First-principles data

With DD-PBE0 on HSE06 geometries, we obtain for a Mo-for-Si substitution (Mo(Si)) in 4H-silicon carbide (P6₃mc) (4H, charge 0, S = 1, quasi-cubic Si site, approx. C_3v symmetry) a summed spin population Σρ(C) of 0.22 electrons, a summed spin population Σρ(Mo) of 1.52 electrons and a summed spin population Σρ(Si) of 0.26 electrons.